First-principles data

Ta2PtSe4S2 (C2/m) / r2SCAN+rVV10 / occupation n_5d per Pt atom 8.7 / centre of gravity of the occupied Pt 5d states with respect to the Fermi energy -3.39 eV / occupation n_5d per Ta atom 3.7 / occupation n_4p per Se atom 4.3 / centre of gravity of the occupied Se 4p states with respect to the Fermi energy -3.53 eV / occupation n_3p per S atom 4.5
BaZn2Ge2 (P4/nmm) / DFT (r2SCAN) / occupation n_4p per Ge atom 3.8 / centre of gravity of the occupied Ge 4p states with respect to the Fermi energy -2.49 eV
Y10Ta4O25 (Pm) / DFT (r2SCAN) / occupation n_4d per Y atom 1.1 / occupied Y 4d band center relative to the valence band maximum -2.51 eV / occupation n_5d per Ta atom 2.3 / occupied Ta 5d band center relative to the valence band maximum -4.05 eV / occupation n_2p per O atom 4.9 / occupied O 2p band center relative to the valence band maximum -2.13 eV
Y3MgRh2 (P4/mmm) / DFT (r2SCAN) / occupation n_4d per Y atom 2.1 / centre of gravity of the occupied Y 4d states with respect to the Fermi energy -2.10 eV / occupation n_4d per Rh atom 8.4 / centre of gravity of the occupied Rh 4d states with respect to the Fermi energy -2.45 eV
yttrium francisite (YCu3O2(SeO3)2Cl) / r2SCAN+U / occupation n_4d per Y atom 1.0 / occupied Y 4d band center relative to the valence band maximum -4.27 eV / occupation n_3d per Cu atom 9.2 / occupied Cu 3d band center relative to the valence band maximum -3.55 eV / occupation n_4p per Se atom 2.1 / occupied Se 4p band center relative to the valence band maximum -5.87 eV
BaMg2ZnGa (I4mm) / DFT (r2SCAN) / occupation n_4p per Ga atom 3.7 / centre of gravity of the occupied Ga 4p states with respect to the Fermi energy -1.41 eV
SrAuO2 (Pmma) / DFT (r2SCAN) / occupation n_5d per Au atom 9.2 / centre of gravity of the occupied Au 5d states with respect to the Fermi energy -4.35 eV / occupation n_2p per O atom 5.1 / centre of gravity of the occupied O 2p states with respect to the Fermi energy -3.70 eV
Sc2InAl2 (Cmmm) / DFT (r2SCAN) / occupation n_3p per Al atom 2.3 / centre of gravity of the occupied Al 3p states with respect to the Fermi energy -2.95 eV
Ag2Te3Se4 (C2/c) / r2SCAN+rVV10 / occupation n_4p per Se atom 4.4 / centre of gravity of the occupied Se 4p states with respect to the Fermi energy -2.98 eV
C13H13ClCuN2O2 (P-1) / r2SCAN+rVV10 / occupation n_2p per C atom 2.7 / occupied C 2p band center relative to the valence band maximum -5.36 eV / occupation n_2p per O atom 4.7 / occupied O 2p band center relative to the valence band maximum -3.87 eV / occupation n_3p per Cl atom 5.6 / occupied Cl 3p band center relative to the valence band maximum -1.97 eV
KPrSiS4 (P2_1) / r2SCAN+rVV10 / occupation n_3p per K atom 6.0 / occupied K 3p band center relative to the valence band maximum -12.68 eV / occupation n_5d per Pr atom 1.7 / occupation n_3p per Si atom 2.2 / occupation n_3p per S atom 4.8 / occupied S 3p band center relative to the valence band maximum -1.78 eV
Ba8MgZn2 (C2/m) / DFT (r2SCAN) / occupation n_5p per Ba atom 6.0 / centre of gravity of the occupied Ba 5p states with respect to the Fermi energy -14.52 eV / occupation n_3d per Zn atom 10 / centre of gravity of the occupied Zn 3d states with respect to the Fermi energy -7.01 eV